Simulation summary

With optB88-vdW, we obtain for AlBiS$_{2}$ (C2/c, no. 15) a density of states within about 0.4 eV of the Fermi level of 0.107 states/eV per atom, a shear modulus (Hill average) of 24.94 GPa, a Young's modulus (Hill average) of 66.77 GPa, a Poisson's ratio (Hill average) of 0.339, a longitudinal speed of sound in a polycrystal of 4.316 km/s and a transverse speed of sound in a polycrystal of 2.132 km/s. Calculations on Ca$_{2}$ScAg$_{3}$ (P4/mmm, no. 123) with GGA-PBEsol yield a density of states within about 0.4 eV of the Fermi level of 0.719 states/eV per atom. With WC, we obtain for SrPd$_{3}$PtAg (R3m, no. 160) a density of states within about 0.4 eV of the Fermi level of 0.620 states/eV per atom. With GGA-PBEsol, we obtain for Zr$_{2}$GaC (C2/m, no. 12) a density of states within about 0.4 eV of the Fermi level of 0.400 states/eV per atom. With rSCAN, we obtain for Ru$_{3}$Rh (Pm$\bar{3}$m, no. 221) a density of states within about 0.4 eV of the Fermi level of 1.011 states/eV per atom. Calculations on CoNiTe4 (P21/c) with WC yield a density of states within about 0.4 eV of the Fermi level of 0.658 states/eV per atom. With GGA-PBEsol, we obtain for Pb$_{3}$Si$_{5}$ (Pmm2, no. 25) a density of states within about 0.4 eV of the Fermi level of 0.270 states/eV per atom, a shear modulus (Hill average) of 18.24 GPa, a Young's modulus (Hill average) of 49.18 GPa, a highest zone-centre vibration of the computed cell of 450.3 cm⁻¹, a Poisson's ratio (Hill average) of 0.348 and a longitudinal speed of sound in a polycrystal of 3.621 km/s. Calculations on Gd2In (P63/mmc) with PBEsol+U yield a density of states within about 0.4 eV of the Fermi level of 0.960 states/eV per atom, a spin polarisation near the Fermi level of 34.23 % and a largest spin moment on one atom of 7.139 μB. With r²SCAN+D3(BJ)-ATM, we obtain for Ta3PdZn2 (P4/mmm) a density of states within about 0.4 eV of the Fermi level of 0.798 states/eV per atom. With HISS, we obtain for HfWSi (Pnma, no. 62) a density of states within about 0.4 eV of the Fermi level of 0.292 states/eV per atom. Calculations on TaNbW$_{2}$C$_{2}$ (Pm, no. 6) with r²SCAN+D3(BJ)-ATM yield a density of states within about 0.4 eV of the Fermi level of 0.373 states/eV per atom. Calculations on SrCaAg$_{2}$Cu$_{2}$Si$_{4}$ (C222, no. 21) with HSE yield a density of states within about 0.4 eV of the Fermi level of 0.261 states/eV per atom, a shear modulus (Hill average) of 49.52 GPa, a Young's modulus (Hill average) of 123.6 GPa, a highest zone-centre vibration of the computed cell of 421.8 cm⁻¹, an energy of mixing from SrAgCuSi2 and CaAgCuSi2 in the I-4m2 structure of 4.086 meV/atom and a Poisson's ratio (Hill average) of 0.248. With WC, we obtain for CoPtCu$_{10}$ (C2/m, no. 12) a density of states within about 0.4 eV of the Fermi level of 0.576 states/eV per atom, a spin polarisation near the Fermi level of -42.33 % and a largest spin moment on one atom of 1.402 μB. Calculations on Ca2Mn3AgGe4 (C222) with GGA-PBEsol (remark: doubtful) yield a density of states within about 0.4 eV of the Fermi level of 0.544 states/eV per atom, a spin polarisation near the Fermi level of 3.16 %, a largest spin moment on one atom of 3.055 μB and an energy of mixing from CaAg2Ge2 and CaMn2Ge2 in the I4/mmm structure of 27.12 meV/atom. Calculations on CaRhN (P4/mmm) with DFT-LDA yield a density of states within about 0.4 eV of the Fermi level of 0.492 states/eV per atom. Calculations on Ni$_{4}$Mn$_{3}$Cu (Fmm2, no. 42) with GGA-PBEsol (remark: doubtful) yield a density of states within about 0.4 eV of the Fermi level of 1.093 states/eV per atom, a spin polarisation near the Fermi level of 2.56 %, a shear modulus (Hill average) of 81.57 GPa, a Young's modulus (Hill average) of 209.7 GPa, a highest zone-centre vibration of the computed cell of 311.8 cm⁻¹ and a largest spin moment on one atom of 2.773 μB. With MS-B86bl, we obtain for Mn$_{2}$Fe$_{2}$N (P4/mmm, no. 123) a density of states within about 0.4 eV of the Fermi level of 0.592 states/eV per atom, a spin polarisation near the Fermi level of -33.68 %, a largest spin moment on one atom of 3.203 μB and an energy of mixing from Mn4N and Fe4N in the Pm-3m structure of -60.66 meV/atom. Calculations on Pt$_{3}$SiGe (Cmcm, no. 63) with LAK yield a density of states within about 0.4 eV of the Fermi level of 0.345 states/eV per atom. With PBEsol+SOC, we obtain for Ta$_{2}$Al$_{5}$Co (Cmmm, no. 65) (remark: not the ground state) a density of states within about 0.4 eV of the Fermi level of 0.689 states/eV per atom, a largest spin moment on one atom of 1.588 μB and a largest orbital moment on one atom, in size of 0.108 μB. With r²SCAN+D3(BJ), we obtain for HfRe$_{3}$S$_{6}$Te$_{2}$ (P3m1, no. 156) a density of states within about 0.4 eV of the Fermi level of 0.670 states/eV per atom. Calculations on Hf$_{2}$GaN (Cm, no. 8) with DFT-LDA yield a density of states within about 0.4 eV of the Fermi level of 0.345 states/eV per atom. Calculations on Ti$_{4}$NbMo$_{3}$N$_{4}$ (I4mm, no. 107) with r²SCAN yield a density of states within about 0.4 eV of the Fermi level of 0.521 states/eV per atom and a highest zone-centre vibration of the computed cell of 648.1 cm⁻¹. With WC, we obtain for Ti$_{2}$V$_{3}$Fe (R$\bar{3}$m, no. 166) a density of states within about 0.4 eV of the Fermi level of 1.073 states/eV per atom. Calculations on La$_{3}$ZnCd (Cmcm, no. 63) with HSE yield a density of states within about 0.4 eV of the Fermi level of 0.892 states/eV per atom, a shear modulus (Hill average) of 21.69 GPa, a Young's modulus (Hill average) of 54.29 GPa, a highest zone-centre vibration of the computed cell of 135.2 cm⁻¹, an energy of mixing from La3Zn2 and La3Cd2 in the I4/mmm structure of 14.04 meV/atom and a Poisson's ratio (Hill average) of 0.252.